Computed values

Compound & Space group & Case & Theory & Remark & Result & expt. \\
\hline
Al3BNP3 & Cm & - & HSE06 hybrid DFT & - & atomic volume 15.5 Å^3/atom & - \\
α-TiAu & - & - & HSE06 hybrid DFT & - & density of states within about 0.2 eV of the Fermi energy 0.402 states/eV per atom; average Fermi velocity 5.194 10⁵ m/s & - \\
NaBaNb2O6 & P4/mmm & - & HSE06 hybrid DFT & - & K_0 197 GPa & - \\
CaCrMoO6 & Cm & - & mBEEF & - & net magnetization 0.22 μB/atom & - \\
Ta4Mo (100) surface & I4/m & d_slab = 18.2 Å & r2SCAN meta-GGA & - & specific surface energy 3.04 J/m2 & - \\
CoAgCu4 & P4mm & - & HSE06 hybrid DFT & doubtful: the run may have ended in a false, metastable or unconverged electronic or spin state & maximum local spin moment 2.224 μ_B & - \\
La2TiRh4Si3 & C222 & - & r2SCAN meta-GGA & - & unit-cell parameter a 5.867 Å; unit-cell edge length b 5.868 Å; cell length c 10.40 Å & - \\
Hf3Al2 (100) surface & P4_2/mnm & d_slab = 7.5 Å & HSE06 hybrid DFT & - & calculated band gap E_g 0.00 eV & - \\
Mo2RhNi (110) surface & Pmmm & d_slab = 6.6 Å & DFT-LDA & doubtful: it includes the strain energy of another functional's geometry & specific surface energy 2.83 J/m2 & - \\
ordered Ga0.2Al0.8Sb & I-4m2 & - & PET-MAD-S 1.6 (machine-learned potential) & without LO-TO splitting & highest-frequency Γ mode without LO–TO splitting 331 cm-1 & - \\
Hf3Zr3In & P6_3/m & neutral B at an interstitial site (B_i), periodic cell with 28 atoms & DFT (PBEsol) & - & density of states within about 0.4 eV of the Fermi energy 0.968 states/eV per atom & - \\
Au2In6Sn (10-10) surface & P-3m1 & d_slab = 4.0 Å & HSE06 hybrid DFT & - & WF 3.91 eV & - \\
MgBe3Ge4P8 & C2 & - & evGW@r2SCAN & - & median of the optical transition energies 5.368 eV & - \\
Pb2Bi2AsPO10 & P1 & - & MACE-MPA-0 (machine-learned potential) & - & transverse wave speed c_T in a polycrystalline solid 1.812 km/s; elastic-constant Debye temperature T_D 234.4 K & - \\
Ag2GaBS4 & I-4 & (100) surface, 11.0 Å film & HSE06 hybrid DFT & - & calculated minimum vertical band gap 2.243 eV & - \\
NaBe4As3 & R-3m & neutral Na vacancy, 32-atom cell, from the pure elements & HSE06 hybrid DFT & doubtful: it includes the strain energy of another functional's geometry & formation energy 1.94 eV & - \\
NiCuSb2 (10-10) surface & P-3m1 & d_slab = 7.0 Å & DFT (PBEsol) & - & specific surface energy 0.85 J/m2 & - \\
Sc2Ga3Al3N8 & Pm & neutral N monovacancy (VN) (next to 1 Al and 3 Sc), periodic cell with 32 atoms & DFT (PBEsol) & - & maximum local spin moment 0.178 μ_B & - \\
ZrO2 (010) surface & C2/m & d_slab = 7.4 Å & DFT (PBEsol) & - & electron affinity (EA) 2.72 eV & ZrO2 (phase not stated): electron affinity = 2.5 eV \\
HfGe (001) surface & Fm-3m & d_slab = 5.4 Å & r2SCAN meta-GGA & - & mean distance to the closest neighbouring atom 2.742 Å; extent of the slab's atomic coordinates along the surface normal 3.177 Å; shortest nearest-neighbor distance 2.742 Å & - \\
Sc4As2SeS & P2/m & neutral Sc vacancy (next to 3 As, 2 S and 1 Se), 32-atom cell, from the pure elements & DFT (PBEsol) & - & formation energy 2.62 eV & - \\
Sc2CrPt9 & P4/mmm & substitutional Mn impurity at the Sc site (MnSc), sublattice concentration 1/4 & BEEF-vdW & doubtful: it includes the strain energy of another functional's geometry & ΔE_sub 2.63 eV & - \\
CaCu2Al & - & (11-20) thin film, thickness ≈ 10 Å, Sn substituted for the outermost Al & r2SCAN meta-GGA & - & WF 4.04 eV & - \\
LuSn2 & - & (001) thin film, thickness ≈ 8 Å, Sc substituted for the outermost Lu & r2SCAN meta-GGA & - & calculated band gap E_g 0.00 eV & - \\
Fe3Pt & Pm-3n & neutral Pt vacancy, 32-atom cell & r2SCAN meta-GGA & - & density of states within about 0.4 eV of the Fermi energy 0.606 states/eV per atom; degree of spin polarisation around E_F -55.48 %; net spin magnetisation per cell 73.48 μ_B; maximum local spin moment 3.077 μ_B & - \\
PbSnSTe (010) surface & Cm & d_slab = 6.4 Å & r2SCAN+rVV10 & - & electron affinity (EA) 3.92 eV & - \\
K2PdF6 & P-3m1 & neutral K monovacancy (VK), 27-atom supercell, referenced to the pure elements & DFT-LDA & doubtful: it includes the strain energy of another functional's geometry & formation energy 6.51 eV & - \\
Cs2Y2S3Te (11-20) surface & P3m1 & d_slab = 8.3 Å & HISS+SOC & - & calculated minimum vertical band gap 3.023 eV & - \\
TaTi3Cu3 & P6mm & - & r2SCAN meta-GGA & - & formation energy from the elements -0.04 eV atom⁻¹ & - \\
Ca4La4Ag16Si15Ge & I4mm & - & r2SCAN+SOC & - & density of states within about 0.4 eV of the Fermi energy 0.267 states/eV per atom & - \\
La2BiTe (11-20) surface & R-3m & d_slab = 9.2 Å & r2SCAN+D4 & - & WF 3.07 eV & - \\
B8 AlAs & - & substitutional Ni impurity at the Al site (NiAl), sublattice concentration 1/18 & MACE-MPA-0 (machine-learned potential) & - & ΔE_sub 0.61 eV & - \\